First-principles data

When tetragonal CdSn₂S₃ in I4/mmm, No. 139 (chemically ordered, I4/mmm) is calculated with rev-vdW-DF2, the calculated Eg is 0.00 eV.

We ran TM on orthorhombic Mg₄Sn₃ in Immm, No. 71 (1.5 GPa) and found that its calculated Eg is 0.00 eV.

When orthorhombic Ru₂PdNi₃GeSi₂ in Ama2, No. 40 is calculated with mBEEF, the calculated Eg is 0.00 eV.

We ran r²SCAN-L on trigonal ZrW₄Se₁₀ in P3̄m1, No. 164 and found that its calculated Eg is 0.00 eV.